{"compound": "diamond cubic elemental silicon", "system": "vanadium interstitial, charge +2, 3 unpaired electrons", "method": "DFT-HSE06", "V-Si bond length (4 nearest Si atoms) [Å]": 2.47, "V–Si bond-stretching stiffness for each of the 4 Si atoms closest to V [eV/Å²]": 4.8, "5th to 10th shortest V–Si interatomic distance [Å]": 2.75, "bond-stretching force constant k between V and its 5th through 10th closest Si atoms [eV/Å²]": 2.4}